Crystal; Method; Distance to the nearest Cu atom (at the step's foot) [Å]; Bader charge (at the step's foot) [e]; Magnitude of its Hirshfeld spin moment (at the step's foot) [μB]
a single Co adatom at an A step (with a square microfacet) of Cu(111); r2SCAN+rVV10; 2.39; 0.20; 2.08